Ba-Ca-Pt-Al compound BaCaPtAl in R3m, #160 by PBEsol => elastic constant C13 12.60 GPa, elastic constant C33 21.75 GPa, elastic constant C44 4.75 GPa, orientationally averaged unscreened plasma frequency 3.282 eV, ωp (basal plane) 3.576 eV, Drude ħω_p (c-axis component) 2.597 eV
Ca1 In1 S1 Se1 in R3m, #160 by PBEsol => elastic constant C13 40.34 GPa, elastic constant C33 99.51 GPa, elastic constant C44 36.88 GPa, ν (Hill average) 0.289, longitudinal acoustic velocity (polycrystalline average) 4.376 km/s, isotropic aggregate VS 2.385 km/s
Sc-Rh-Pt compound ScRh2Pt in P4/mmm, #123 by HSE06 => elastic constant C13 164.4 GPa, elastic constant C33 315.6 GPa, elastic constant C44 145.9 GPa, ν (Hill average) 0.274, longitudinal acoustic velocity (polycrystalline average) 5.437 km/s, isotropic aggregate VS 3.034 km/s
potassium gold fluoride (K2AuF) in R-3m, #166 by HSE06 => elastic constant C13 13.30 GPa, elastic constant C33 36.57 GPa, elastic constant C44 13.06 GPa, ν (Hill average) 0.295, longitudinal acoustic velocity (polycrystalline average) 2.539 km/s, isotropic aggregate VS 1.369 km/s
yttrium manganese gallium carbide (YMn2Ga2C) in P4/mmm, #123 by HISS => elastic constant C13 51.56 GPa, elastic constant C33 147.5 GPa, elastic constant C44 66.31 GPa, max. atomic spin moment ms 3.510 μB, ν (Hill average) 0.217, longitudinal acoustic velocity (polycrystalline average) 5.511 km/s
Cd1 Mg1 S1 Se1 in P-4m2, #115 by PBEsol => elastic constant C13 47.77 GPa, elastic constant C33 62.84 GPa, elastic constant C44 23.34 GPa, ν (Hill average) 0.364, longitudinal acoustic velocity (polycrystalline average) 4.311 km/s, isotropic aggregate VS 1.993 km/s
Ag1 Al1 Se4 Si1 in I-4, #82 by PBEsol => elastic constant C13 32.54 GPa, elastic constant C33 56.07 GPa, elastic constant C44 29.63 GPa, ν (Hill average) 0.270, longitudinal acoustic velocity (polycrystalline average) 3.715 km/s, isotropic aggregate VS 2.085 km/s
SrCa2Sb2 in P-3m1 by PBEsol => elastic constant C13 24.79 GPa, elastic constant C33 33.87 GPa, elastic constant C44 25.66 GPa, ν (Hill average) 0.276, longitudinal acoustic velocity (polycrystalline average) 3.768 km/s, isotropic aggregate VS 2.097 km/s
CaAuZn2 in R3m by PBEsol => elastic constant C13 22.80 GPa, elastic constant C33 56.31 GPa, elastic constant C44 15.25 GPa, orientationally averaged unscreened plasma frequency 6.412 eV, ωp (basal plane) 7.050 eV, Drude ħω_p (c-axis component) 4.890 eV
indium aluminum phosphide (In3Al2P5) in I-4m2, #119 by PBEsol => elastic constant C13 58.32 GPa, elastic constant C33 104.3 GPa, elastic constant C44 47.96 GPa, ν (Hill average) 0.288, empirical Vickers hardness estimate 5.543 GPa, longitudinal acoustic velocity (polycrystalline average) 5.594 km/s
V-Rh-Ni compound VRh2Ni in P4/mmm, #123 by PBEsol => elastic constant C13 205.8 GPa, elastic constant C33 389.7 GPa, elastic constant C44 166.1 GPa, ν (Hill average) 0.283, longitudinal acoustic velocity (polycrystalline average) 6.561 km/s, isotropic aggregate VS 3.608 km/s
Y-Fe-Mg compound Y3Fe2Mg in P4/mmm, #123 by r2SCAN (remark: doubtful: it relaxed to a cell whose proportions differ from the given one's by over 8%) => elastic constant C13 33.44 GPa, elastic constant C33 65.06 GPa, elastic constant C44 37.07 GPa, max. atomic spin moment ms 2.809 μB, ν (Hill average) 0.247, longitudinal acoustic velocity (polycrystalline average) 4.418 km/s
Fe-Co-Al-Sn compound Fe8Co2AlSn in I4/mmm, #139 by PBEsol => elastic constant C13 140.0 GPa, elastic constant C33 250.9 GPa, elastic constant C44 122.6 GPa, max. atomic spin moment ms 2.568 μB, ν (Hill average) 0.270, longitudinal acoustic velocity (polycrystalline average) 5.929 km/s
Be1 Mg4 S3 Te2 in R3m, #160 by PBEsol => elastic constant C13 33.28 GPa, elastic constant C33 101.7 GPa, elastic constant C44 6.17 GPa, ν (Hill average) 0.421, longitudinal acoustic velocity (polycrystalline average) 4.409 km/s, isotropic aggregate VS 1.630 km/s
Ti-V-W compound TiVW in P3m1, #156 by PBEsol => elastic constant C13 148.8 GPa, elastic constant C33 299.9 GPa, elastic constant C44 81.26 GPa, orientationally averaged unscreened plasma frequency 5.072 eV, ωp (basal plane) 4.823 eV, Drude ħω_p (c-axis component) 5.538 eV
Zr-Mo-In compound Zr2MoIn in P4/mmm, #123 by HSE06 => elastic constant C13 90.69 GPa, elastic constant C33 157.0 GPa, elastic constant C44 37.02 GPa, ν (Hill average) 0.337, longitudinal acoustic velocity (polycrystalline average) 4.806 km/s, isotropic aggregate VS 2.381 km/s